DFT results

[DFT-r2SCAN] hafnium chromium nitride (Hf2CrN3) [Immm], point defect H_i^{0}, 30-atom cell, μi = μi(pure element) (remark: doubtful: it includes the strain energy of another functional's geometry): formation energy = 1.77 eV
[DFT (LDA)] WCoGe [P-62m]: magnetic moment = 0.18 μB/atom
[PBEsol+D3(BJ)] C2BiO3 [C2/m], neutral C vacancy, 36-atom cell, from the pure elements (remark: doubtful: it includes the strain energy of another functional's geometry): formation energy = 0.72 eV
[DFT-HSE06] Sr4RuFe3O12 [P4/mmm] (remark: doubtful: the cells may be in different spin or electronic states, so their differences needn't come from the stated change): density of states within about 0.4 eV of the Fermi level = 0.027 states/eV per atom, spin polarisation near the Fermi level = 59.91 %, largest spin moment on one atom = 4.048 μB
[DFT-r2SCAN] PbTiO3 [C2/m], (010) surface, 3.8 Å film: surface energy = 0.39 J/m2
[MACE-MPA-0 (machine-learned potential)] Sc4IrCoNi2 intermetallic [R-3m]: shear modulus (Hill average) = 51.13 GPa, Young's modulus (Hill average) = 135.2 GPa, elastic constant C11 = 193.3 GPa, elastic constant C12 = 93.73 GPa, elastic constant C13 = 94.07 GPa, elastic constant C33 = 191.5 GPa
[TM] strontium monofluorophosphate (SrPO3F) [P21/c], point defect V_Sr^{0}, 24-atom supercell: net spin moment of the cell = 2 μB, largest spin moment on one atom = 0.374 μB
[DFT-r2SCAN] indium gallium nitride (In2GaN3) [P-3m1]: volume = 11.6 Å³/atom
[vdW-DF3-opt2] silver bismuth fluoride (AgBiF4) [P4/mmm], (101) facet, 9.8-Å-thick slab (remark: doubtful: it includes the strain energy of another functional's geometry): surface energy = 0.41 J/m2
[DFT-r2SCAN] HfPd5In4 [P4/mmm], (110) surface, 9.4 Å film: work function = 4.40 eV
[DFT-PBEsol] TaNbWMo intermetallic, (110)-oriented film, about 9 Å thick, with ruthenium in place of the outermost molybdenum: work function = 4.57 eV
[DFT-r2SCAN] K4ZnSb2 [R-3m], Ag substituting for Zn, 1 in 4: net spin moment of the cell = 1 μB, largest spin moment on one atom = 0.144 μB
[DFT-r2SCAN] La4Ti3O12 [R-3], K substituting for La (6-fold site), 1 in 8: lattice constant a = 5.572 Å, lattice constant c = 26.66 Å, change in volume per atom = 2.077 %
[DFT-HSE06] Cd4HgSTe4(11-20) surface [R3m], 6.8-Å-thick slab: computed band gap = 2.04 eV
[DFT-r2SCAN] mercury telluride (HgTe) [F-43m], point defect As_Te, 3.7% As doping: mean distance from the doped site to its 4 nearest neighbours = 2.580 Å
[DFT-r2SCAN] YbIn3 [Pm-3m], (111) surface, 7.9 Å film: mean distance to the nearest neighbour = 3.233 Å, shortest distance between two atoms = 3.214 Å